DFT results

Formula; Space group; Theory; 589 nm birefringence; Refractive index at a wavelength of 589 nm; Theoretical offset of the absorption edge above E_g [eV]
monoclinic InSnF3; P2_1/c; an independent-particle absorption spectrum (r2SCAN, shifted to HSE06's gap); 0.412; 2.18; 0.27